Simulation summary

am-InGaZnO4, O atom (neighbours Ga at 1.90 Å (which has 4 O), Zn at 2.04 Å (5 O), Zn at 2.12 Å (5 O), In at 2.17 Å (6 O)), quenched structure 5, no defects, broadening of 1 eV, energy axis shifted so the ZnO peak matches experiment / r²SCAN with half a core hole (remark: such values missed their lab check; a learned potential made the glass) / X-ray absorption onset E_onset at the O K edge (0.25 Mb criterion) 532.17 eV / spectral centroid Ec of the oxygen K-edge absorption in the range 528 to 548 eV 538.76 eV / X-ray absorption peak energy Ep (O K edge, 1st of 3 peaks) 534.6 eV / E_peak (O K-edge XAS, 2nd of 3 peaks) 537.4 eV / O K-edge absorption peak energy (3rd of 3 peaks) 540.6 eV